Computed values

Crystal  Symmetry  Theory  Mean atomic volume [Å^3/atom]
ullmannite-type IrSbSe  -  DFT-HSE06  19.8
Te2BiAsCl2  Cm  r2SCAN+D3(BJ)  30.3
YbHBr  P4/nmm  mBEEF  20.4
ZrTiCo2Ni12 intermetallic  I4/mmm  PET-OMat-S (machine-learned potential)  11.6